First-principles data

Q: What does mTASK give for the (11-20) surface plane of AgAlSe₂ (silver aluminium selenide) in No. 156 (5.6 Å film)?
A: The CBM depth below vacuum is 2.70 eV.

Task: estimate the DFT-HSE06 result for a neutral Hf vacancy in Hf2CSi in P63/mmc (32-atom cell, from the pure elements) (remark: doubtful: it includes the strain energy of another functional's geometry).
Answer: energy of formation 5.11 eV